Computed values

clean W(110), MoCl5 adsorbed on a full inhibitor layer of imidazole (bound by imidazole → C3H3N2* + ½ H2; 6.1 per nm²), less one molecule per cell,, 1.48 nm² supercell / transition-state theory on rev-vdW-DF2//r2SCAN+rVV10 (remark: not checked against measurements; each molecule is taken to wait as the bound ion; the adsorbed precursor is ionized, so this holds only at about one per cell; the inhibitors move aside, over an unknown barrier; with estimated vibrations) / E$_a$(molecular desorption, 400 °C) in the Arrhenius rate law 3.19 eV / log10 of the rate constant for non-dissociative desorption in s⁻¹ at 250 °C -13.9 / log10 of the rate constant for non-dissociative desorption in s⁻¹ at 400 °C -7.1 / log10 of the rate constant for non-dissociative desorption in s⁻¹ at 550 °C -2.7